Computed values

SiH2I2 adsorbed on Si-terminated Mo3Si(110) precovered with 3.7 N(CH3)2 per nm², 1.35 nm² cell
functional: rev-vdW-DF2
remark: this method missed its lab check on clean surfaces; the layer rearranges into a higher form than its reference, and a lower one may exist; an adsorbed state may be short-lived; it may split as it lands; the search may have missed a lower arrangement of the layer
change in adsorption energy from the clean surface (positive if weaker): 0.57 eV

adsorbed CH2OH on Ru(10-15) (cyclopentadienyl precoverage 1.8 nm⁻²), simulation cell of 1.69 nm² in the surface plane
functional: optB88-vdW//rev-vdW-DF2
remark: the same calculation in rev-vdW-DF2 missed its lab check on clean surfaces; the clean surface's cell may differ in width
change in adsorption energy from the clean surface (positive if weaker): 0.38 eV

MoO2I2 adsorbed on Mo(110) precovered with 3.6 C2H5 per nm², 1.12 nm² cell
functional: rev-vdW-DF2
remark: this method missed its lab check on clean surfaces; it may split as it lands
change in adsorption energy from the clean surface (positive if weaker): 1.17 eV

Si3H8 on the Si-terminated TiSi2(111) slab (Strukturbericht C54, initial F adatom density 15.4 per nm²), simulation cell of 1.36 nm² in the surface plane
functional: rev-vdW-DF2
remark: this method missed its lab check on clean surfaces; the surface itself rearranges; the layer rearranges into a lower form than its reference; an adsorbed state may be short-lived; it may split as it lands; the layer has a lower arrangement that the search missed; may include a further rebuilding of the surface; it binds differently on the clean surface
change in adsorption energy from the clean surface (positive if weaker): 0.49 eV

CH2OH on Rh(211) in the presence of preadsorbed EtCp (1.7 ligands/nm²), simulation cell of 1.78 nm² in the surface plane
functional: RPBE//rev-vdW-DF2
remark: the same calculation in rev-vdW-DF2 missed its lab check on clean surfaces; the clean surface's cell may differ in width
change in adsorption energy from the clean surface (positive if weaker): 0.13 eV

Si2Cl6 adsorbate on Co/Si-terminated CoSi(100) with a preadsorbed iPr-amd density of 1.3 nm⁻², 1.56 nm² cell, iPr-amd: N,N'-diisopropylacetamidinate
functional: optB88-vdW//rev-vdW-DF2
remark: the same calculation in rev-vdW-DF2 missed its lab check on clean surfaces; an adsorbed state may be short-lived; the clean surface's cell may differ in width
change in adsorption energy from the clean surface (positive if weaker): 0.22 eV

NH2NH adsorbed on the Ir(211) surface with 1.6 preadsorbed acetylacetonate ligands per nm², 1.82 nm² cell, acac: acetylacetonate
functional: optB88-vdW//rev-vdW-DF2
remark: the same calculation in rev-vdW-DF2 missed its lab check on clean surfaces; the layer rearranges into a higher form than its reference, and a lower one may exist; the layer has a lower arrangement that the search missed; the search may have missed a lower arrangement of the layer; the clean surface's cell may differ in width
change in adsorption energy from the clean surface (positive if weaker): 0.07 eV

SiHI2* on Si-terminated CoSi2(111) precovered by CO* at 3.6 nm⁻², simulation cell of 1.12 nm² in the surface plane
functional: r2SCAN+rVV10//rev-vdW-DF2
remark: the same calculation in rev-vdW-DF2 missed its lab check on clean surfaces; an adsorbed state may be short-lived
change in adsorption energy from the clean surface (positive if weaker): 0.31 eV